{"compound": "gaseous Sn(hmds)(OH)", "system": "name: (bis(trimethylsilyl)amido)(hydroxo)tin", "method": "PBE0-D3(BJ)//ωB97X-D3(BJ)", "remark": "not checked against measurements", "vertical ionization energy [eV]": 8.17, "adiabatic ionization energy [eV]": 7.60, "vertical electron affinity [eV]": 0.47, "adiabatic electron affinity [eV]": 0.91, "anion vertical detachment energy [eV]": 1.32}
{"compound": "gaseous CoCp(CO)(SMe2)", "system": "name: carbonyl(cyclopentadienyl)(dimethyl sulfide)cobalt", "method": "ωB97M-V//ωB97X-D3(BJ)", "remark": "not checked against measurements; the double hybrid and the other functionals disagree; a ground state's spin is unsure", "vertical ionization energy [eV]": 6.14, "adiabatic ionization energy [eV]": 5.77}
{"compound": "gaseous NbCl5(py)", "system": "name: pentachloro(pyridine)niobium", "method": "PBE0-D3(BJ)//ωB97X-D3(BJ)", "remark": "not checked against measurements", "vertical ionization energy [eV]": 9.79, "adiabatic ionization energy [eV]": 9.23, "vertical electron affinity [eV]": 2.44, "adiabatic electron affinity [eV]": 2.79, "anion vertical detachment energy [eV]": 3.01}
{"compound": "gaseous Cr(CO)4(SMe2)", "system": "name: tetracarbonyl(dimethyl sulfide)chromium", "method": "B2GP-PLYP-D3(BJ)//ωB97X-D3(BJ)", "remark": "not checked against measurements; the double hybrid and the other functionals disagree", "vertical ionization energy [eV]": 8.19}
{"compound": "gaseous Zr(NMe2)3(O2CH)", "system": "name: tris(dimethylamido)(formato)zirconium", "method": "r2SCAN-D4//ωB97X-D3(BJ)", "remark": "not checked against measurements", "vertical ionization energy [eV]": 7.23, "adiabatic ionization energy [eV]": 6.59}
{"compound": "gaseous PtMe2(PMe3)", "system": "name: dimethyl(trimethylphosphine)platinum", "method": "r2SCAN-D4//ωB97X-D3(BJ)", "remark": "not checked against measurements", "vertical ionization energy [eV]": 7.55, "adiabatic ionization energy [eV]": 6.88, "vertical electron affinity [eV]": 0.23, "adiabatic electron affinity [eV]": 0.45, "anion vertical detachment energy [eV]": 0.69}
{"compound": "gaseous InMe3(NCMe)", "system": "name: (acetonitrile)trimethylindium", "method": "CCSD(T)//ωB97X-D3(BJ)", "remark": "not checked against measurements", "vertical ionization energy [eV]": 8.27, "adiabatic ionization energy [eV]": 7.26, "adiabatic electron affinity [eV]": 0.14, "anion vertical detachment energy [eV]": 1.52}
{"compound": "gaseous Ge(dmae)2", "system": "name: bis(2-dimethylaminoethoxo)germanium", "method": "ωB97M-V//ωB97X-D3(BJ)", "remark": "not checked against measurements", "vertical ionization energy [eV]": 7.26, "adiabatic ionization energy [eV]": 6.50}
{"compound": "gaseous Co(vtms)(CO)2(NO)", "system": "name: dicarbonyl(nitrosyl)(vinyltrimethylsilane)cobalt", "method": "PBE0-D3(BJ)//ωB97X-D3(BJ)", "remark": "not checked against measurements", "vertical ionization energy [eV]": 7.68, "adiabatic ionization energy [eV]": 7.12, "adiabatic electron affinity [eV]": 1.17, "anion vertical detachment energy [eV]": 1.94}
{"compound": "gaseous MnCp(CO)(PF3)", "system": "name: carbonyl(cyclopentadienyl)(trifluorophosphine)manganese", "method": "ωB97M-V//ωB97X-D3(BJ)", "remark": "not checked against measurements; a ground state's spin is unsure", "vertical ionization energy [eV]": 7.04, "adiabatic ionization energy [eV]": 6.60, "vertical electron affinity [eV]": 1.03, "adiabatic electron affinity [eV]": 1.47}
{"compound": "gaseous CuCl(PF3)", "system": "name: chloro(trifluorophosphine)copper", "method": "B2GP-PLYP-D3(BJ)//ωB97X-D3(BJ)", "remark": "not checked against measurements; this method's vertical and adiabatic electronic energies are in an impossible order, so at least one is poor", "vertical ionization energy [eV]": 10.18}
{"compound": "gaseous PMe2(OiPr)", "system": "name: isopropoxydimethylphosphine", "method": "CCSD(T)//ωB97X-D3(BJ)", "remark": "not checked against measurements", "vertical ionization energy [eV]": 8.55, "adiabatic ionization energy [eV]": 7.62}
{"compound": "gaseous TeMe(NiPr2)", "system": "name: (diisopropylamido)(methyl)tellurium", "method": "B2GP-PLYP-D3(BJ)//ωB97X-D3(BJ)", "remark": "not checked against measurements", "vertical ionization energy [eV]": 7.51, "adiabatic electron affinity (the anion is in loosely held pieces) [eV]": 0.28, "anion vertical detachment energy (the anion is in loosely held pieces) [eV]": 1.93}
{"compound": "gaseous ScCl3(thf)", "system": "name: trichloro(tetrahydrofuran)scandium", "method": "r2SCAN-D4//ωB97X-D3(BJ)", "remark": "not checked against measurements", "vertical ionization energy [eV]": 9.91, "adiabatic ionization energy [eV]": 9.57, "adiabatic electron affinity [eV]": 0.46, "anion vertical detachment energy [eV]": 1.23}
{"compound": "gaseous Mo(CO)3(PH3)", "system": "name: tricarbonyl(phosphine)molybdenum", "method": "CCSD(T)//ωB97X-D3(BJ)", "remark": "not checked against measurements", "vertical ionization energy [eV]": 7.84, "adiabatic ionization energy [eV]": 7.54, "vertical electron affinity [eV]": 1.09, "adiabatic electron affinity [eV]": 1.25, "anion vertical detachment energy [eV]": 1.32}
{"compound": "gaseous InCp3", "system": "name: tris(cyclopentadienyl)indium", "method": "r2SCAN-D4//ωB97X-D3(BJ)", "remark": "not checked against measurements", "vertical ionization energy [eV]": 7.47, "adiabatic ionization energy [eV]": 7.28, "adiabatic electron affinity (the anion is rearranged) [eV]": 1.47, "anion vertical detachment energy (the anion is rearranged) [eV]": 2.06}
{"compound": "gaseous MnCp(CO)2(CNMe)", "system": "name: dicarbonyl(cyclopentadienyl)(methyl isocyanide)manganese", "method": "r2SCAN-D4//ωB97X-D3(BJ)", "remark": "not checked against measurements; the double hybrid and the other functionals disagree", "vertical ionization energy [eV]": 7.00, "adiabatic ionization energy [eV]": 6.91}
{"compound": "gaseous TaF4(OH)", "system": "name: tetrafluoro(hydroxo)tantalum", "method": "CCSD(T)//ωB97X-D3(BJ)", "remark": "not checked against measurements", "vertical ionization energy [eV]": 13.82, "adiabatic ionization energy [eV]": 11.58, "vertical electron affinity [eV]": 0.19, "adiabatic electron affinity [eV]": 0.96, "anion vertical detachment energy [eV]": 2.12}
{"compound": "gaseous SbCl3(PMe3)", "system": "name: trichloro(trimethylphosphine)antimony", "method": "B2GP-PLYP-D3(BJ)//ωB97X-D3(BJ)", "remark": "not checked against measurements", "vertical ionization energy [eV]": 8.77, "adiabatic ionization energy (the cation is in loosely held pieces) [eV]": 7.78, "adiabatic electron affinity [eV]": 1.41, "anion vertical detachment energy [eV]": 2.49}
{"compound": "gaseous ScH(NEtMe)2", "system": "name: bis(ethylmethylamido)hydridoscandium", "method": "PBE0-D3(BJ)//ωB97X-D3(BJ)", "remark": "not checked against measurements", "vertical ionization energy [eV]": 7.46, "adiabatic ionization energy (the cation is rearranged) [eV]": 7.00, "adiabatic electron affinity [eV]": 0.37, "anion vertical detachment energy [eV]": 0.58}